Simulation summary

When the inner-shell 2p electrons of Al atoms in D022 Al3Ta (reference: aluminium, in space group 225) is calculated with DFT (r2SCAN), the E_B referred to the Fermi level is 72.51 eV, the core-level ΔE_b is -0.19 eV, the initial-state contribution to the binding energy shift is -0.57 eV and the core-hole screening contribution to the binding energy shift is 0.38 eV.
When the inner-shell 3d electrons of Ge atoms in ordered TiGe0.25Si1.75 in P-1 (reference: germanium, in space group 227) is calculated with DFT (r2SCAN), the E_B referred to the Fermi level is 29.13 eV, the core-level ΔE_b is -0.23 eV, the initial-state contribution to the binding energy shift is 0.03 eV and the core-hole screening contribution to the binding energy shift is -0.27 eV.